DFT results

According to DFT-r2SCAN, a (10-3) slab of Sr<sub>4</sub>BiO<sub>7</sub> (strontium bismuth oxide) in P2<sub>1</sub> has an E<sub>vac</sub> − E<sub>VBM</sub> of 4.35 eV.
At the r2SCAN+rVV10 level, the (011) surface of CdCrO4 in Cmcm (no spin) shows an E<sub>vac</sub> − E<sub>VBM</sub> of 7.76 eV.
According to DFT-r2SCAN, a (110) slab of CaCdO<sub>2</sub> (calcium cadmium oxide) in P4/mmm has an E<sub>vac</sub> − E<sub>VBM</sub> of 4.20 eV.
According to DFT-r2SCAN, a (100) slab of Ag<sub>2</sub>HgGeSe<sub>2</sub>S<sub>2</sub> in C2 has an E<sub>vac</sub> − E<sub>VBM</sub> of 5.24 eV.
According to DFT-r2SCAN, the (110) surface of thortveitite-type Mg2As2O7 in C2/m has an E<sub>vac</sub> − E<sub>VBM</sub> of 7.99 eV.
According to DFT-r2SCAN, a (010) slab of TaSbO<sub>4</sub> in Pnna has an E<sub>vac</sub> − E<sub>VBM</sub> of 5.62 eV.
According to DFT-PBEsol, a (110) slab of Ga<sub>2</sub>BiSb (gallium bismuth antimonide) in I-42d has an E<sub>vac</sub> − E<sub>VBM</sub> of 4.23 eV.
According to DFT-r2SCAN, the (10-2) surface of K3TbCl6 in P21/c (remark: 4f levels left out) has an E<sub>vac</sub> − E<sub>VBM</sub> of 6.51 eV.
At the DFT-r2SCAN level, the (001) surface of Sr2OSe in Pmmn shows an E<sub>vac</sub> − E<sub>VBM</sub> of 4.27 eV.
At the r2SCAN+U level, a (0001) slab of SrNi<sub>2</sub>(AsO<sub>4</sub>)<sub>2</sub> in R-3 shows an E<sub>vac</sub> − E<sub>VBM</sub> of 5.78 eV.
At the r2SCAN+rVV10 level, a (110) slab of HfTe<sub>4</sub>Cl<sub>6</sub> in P-1 shows an E<sub>vac</sub> − E<sub>VBM</sub> of 7.06 eV.
According to DFT-r2SCAN, a (100) slab of tetrasulfur dinitride in P4<sub>2</sub>nm has an E<sub>vac</sub> − E<sub>VBM</sub> of 5.54 eV.